DFT results

Ti3ZrHf2N6 (P3m1), Ta at the Hf position (site 2 of 2), on 1 of 8 sublattice sites / r2SCAN (remark: doubtful) / substitutional energy: 1.0 eV
InCa3NSb2 (Immm), Si at the Sb position, on 1 of 10 sublattice sites / MACE-MPA-0 (machine-learned potential) / substitutional energy: 1.9 eV
Nb5SrO8 (P4/m), Ta at the Nb position (4-fold site), on 1 of 10 sublattice sites / optB86b-vdW (remark: doubtful: it includes the strain energy of another functional's geometry) / substitutional energy: -0.2 eV
Al5NiHf (P4/mmm), Sc at the Hf position, on 1 of 4 sublattice sites / r2SCAN+rVV10 / substitutional energy: -0.5 eV
Zn7S3Se4 (R3m), P at the Se position (site 2 of 4), on 1 of 12 sublattice sites / r2SCAN / substitutional energy: 2.0 eV
β-WB (Cmcm), Ti substituting for W, 1 in 14 / r2SCAN / substitutional energy: -2.2 eV
AlRh5 (Cmmm), Pb at the Al position, on 1 of 6 sublattice sites / r2SCAN+rVV10+SOC (remark: doubtful: it includes the strain energy of another functional's geometry) / substitutional energy: 2.4 eV
SnSi5C3Ge3 (Pmm2), B at the C position (site 1 of 3), on 1 of 12 sublattice sites / PET-OMAD-S (machine-learned potential) / substitutional energy: -0.8 eV
Cd2RbCsP2 (P-3m1), Ge at the P position, on 1 of 8 sublattice sites / r2SCAN+rVV10 / substitutional energy: 1.6 eV
In8Te3Se3S2 (Pm), Ga at the In position (site 7 of 8), on 1 of 16 sublattice sites / r2SCAN+D4 / substitutional energy: 0.2 eV
4H-carborundum, As at the C position (site 2 of 2), on 1 of 36 sublattice sites / r2SCAN / substitutional energy: 4.6 eV
Al4In3As5Sb2 (Cm), Cd at the In position (site 2 of 3), on 1 of 9 sublattice sites / LDA (remark: doubtful: it includes the strain energy of another functional's geometry) / substitutional energy: 0.8 eV